Computed values

amorphous multicomponent oxide with In, Ga and Zn cations in a mole ratio of 1:1:2, O atom (neighbours Zn at 1.92 Å (which has 4 O), In at 2.13 Å (5 O), Ga at 2.16 Å (4 O), In at 2.21 Å (6 O); 2.45 Å from the defect) at an O vacancy (charge 0; the missing O was bonded to 2 Ga and 1 Zn; nearest metals Ga at 1.6 Å, Ga at 1.6 Å, Zn at 2.4 Å, Zn at 3.2 Å and Zn at 3.6 Å), 1 eV broadening, energy scale calibrated to ZnO's measured peak by LAK with a full core hole on r²SCAN geometries (remark: such values missed their lab check; a learned potential made the glass) → onset of the O K-edge absorption (where the cross-section reaches 0.25 Mb) 531.85 eV, centroid of the O K-edge absorption (over 528 to 548 eV) 538.28 eV, peak energy of the O K-edge absorption (1st of 2 peaks) 533.3 eV, peak energy of the O K-edge absorption (2nd of 2 peaks) 538.7 eV
Ruddlesden-Popper phase Sr₂HfO₄, (001) film at -2% biaxial strain, space group Pbca by r²SCAN+rVV10 (remark: not checked against measurements) → mean bond length of Sr 2.620 Å, shortest bond of Sr 2.443 Å, effective coordination number of Sr 6.5, largest displacement of Sr from its ideal site 0.15 Å, mean bond length of Hf 2.066 Å, shortest bond of Hf 2.049 Å
InGaZnO4 (P2/m), Sn on Ga's site next to interstitial O, Ga and Zn ordered in rows, charge 0, spin 1/2, about C1 symmetry, nucleus: O with 1 Ga at 1.84 Å, 2 Zn at 2.14 to 2.15 Å and 1 In at 2.38 Å, with the most spin by r²SCAN on HSE06 geometries (remark: this charge is never the stable one; in a test radical the isotropic part was over 25% off the all-electron value) → isotropic ¹⁷O hyperfine coupling a -100 MHz, axial ¹⁷O hyperfine coupling b (A∥ = a + 2b) -82.5 MHz
zinc blende BP, fluorine-for-phosphorus substitution (F_P), neutral, F relaxed off the site, 1e20 defects/cm³ by HSE06 (partly with r²SCAN force constants) + T-matrix and Boltzmann transport (remark: the same calculation in r2SCAN missed its lab check; from a small supercell, whose images affect the defect strongly) → lattice thermal conductivity at 300 K (free paths limited by boundaries to 20 nm) 24.9 W/(m K), lattice thermal conductivity at 300 K (free paths limited by boundaries to 100 nm) 49.2 W/(m K), lattice thermal conductivity at 300 K (free paths limited by boundaries to 1000 nm) 77.1 W/(m K)
interface between SiO₂ and Si(001) in model 2, Si dangling bond (backed by three Si, a model of the Pb1 centre) near the interface, 1.1 Å into the Si from interface 2 by TASK (remark: one site in one model; the same calculation in HSE06 failed its lab check) → effective correlation energy U (charge 0) 1.18 eV
gaseous InMeBr2, name: dibromo(methyl)indium by binary-encounter-Bethe (BEB) theory on Hartree-Fock orbitals with an ωB97M-V threshold (remark: not checked against measurements) → electron-impact ionization rate coefficient (Maxwellian electrons, kT = 2 eV) 4e-16 m³/s, electron-impact ionization rate coefficient (Maxwellian electrons, kT = 3 eV) 3.4e-15 m³/s, electron-impact ionization rate coefficient (Maxwellian electrons, kT = 5 eV) 2.2e-14 m³/s, electron-impact ionization rate coefficient (Maxwellian electrons, kT = 10 eV) 1.1e-13 m³/s
B2 PdBe (Pm-3m) by TASK (remark: not checked against measurements; the lattice has imaginary phonons at 295 K in one or more functionals) → product ρλ of resistivity and mean free path (constant mean free path) 7.64 ×10⁻¹⁶ Ω m²
layered hexagonal (held flat) Al0.67Sc0.33N with Mg on 8.33% of the cation sites and O on 8.33% of the anion sites, stress-free, one quasi-random Al28Sc16Mg4N44O4 cell by DFT (r2SCAN) (remark: not checked against measurements) → lattice constant a 3.446 Å, lattice constant c 4.315 Å
bare Cu(111) slab, reaction HfCl4 → HfCl3* + Cl* at a full inhibitor layer of pivalic acid (bound by tBuCOOH → C5H9O2* + ½ H2; 3.4 per nm²), 1.48 nm² cell by optB88-vdW//r²SCAN+rVV10 (remark: not checked against measurements; the inhibitors move aside, over an unknown barrier; the top may be a constrained point on the way into the layer) → transition-state energy (relative to the separated reactants) 0.77 eV, shift of the transition-state energy by the inhibitor (inhibited less uninhibited surface, each at its best site) 1.47 eV
reactant complex of the gas-phase reaction HfCp2Cl2 + B(OH)(OSiH3)2 → Hf(OB(OSiH3)2)CpCl2 + CpH, singlet; second reactant: a molecular model of boron's hydroxyl; surface modeled: silica by ωB97X-D3(BJ) → H-C distance (bond that the reaction forms) 3.21 Å, H-C Mayer bond order (bond that the reaction forms) 0.00
amorphous In-Ga-Zn oxide (In:Ga:Zn = 10:1:1), O atom (bonded to 4 In; 3.72 Å from the defect) at an O vacancy (charge 0; the missing O was bonded to 3 In; nearest metals In at 1.8 Å, In at 2.3 Å, In at 2.3 Å, In at 3.1 Å and In at 3.6 Å) by LAK on r²SCAN geometries (remark: such values missed their lab check; a learned potential made the glass; it may ionize in a larger cell; the sign means little, as η is near 1) → quadrupole coupling C_Q of ¹⁷O 2.32 MHz
hydroxylated hexagonal La₂O₃(0001) with a surface OH concentration of 10.0 × 10¹⁴ cm⁻², reaction O-H* + SiMe3(NMe2) → O-SiMe3* + HNMe2 (first ligand exchange), 1.20 nm² cell by r²SCAN+rVV10 → zero-point correction to the activation barrier (from the adsorbed state) -0.01 eV, zero-point correction to the transition-state energy (relative to the separated reactants) -0.01 eV, zero-point correction to the adsorption energy before reaction 0.00 eV, zero-point correction to the reaction energy (from the separated reactants to the separated products) 0.08 eV